crystal  space group  case  theory  remark  result
amorphous Y2O3 with one added In atom  -  in the +2 charge state, mean over the most stable site of each cell  r²SCAN  this method missed its lab check; a learned potential made the glass  shortest In–X distance (X = any atom) 2.18 Å
amorphous La2Si2O7 with one added In atom  -  in the +3 charge state, mean over the most stable site of each cell  r²SCAN  this method missed its lab check; a learned potential made the glass  shortest In–X distance (X = any atom) 2.04 Å
InP (indium phosphide)  No. 216  In_P at the P core of the 30° Shockley partial dislocation, Burgers vector 1/6⟨112⟩, line along ⟨110⟩, glide plane (111), core structure: glide set, with its core atoms paired along the line, one defect per 16.7 Å of line  r²SCAN  -  nearest-neighbour distance of In in the bulk, charge state +1 2.83 Å; q_Löwdin(In), bulk, defect charge +1 -0.04 e; local magnetic moment of In in the bulk host, charge state +1 (Hirshfeld partitioning) 0.80 μ_B